First-principles data

Formula	Symmetry	Functional	Average volume per atom [Å3/atom]
ZnMoCl4	Cm, #8	r²SCAN+U+rVV10	25.4